monoclinic Sb4Sn3Ge5 (space group P2) | DFT (PBE) | density of states within about 0.4 eV of the Fermi energy 0.484 states/eV per atom
SrPbTi2O6 (space group P4mm) | DFT (PBEsol) | formation energy from the elements -2.79 eV atom⁻¹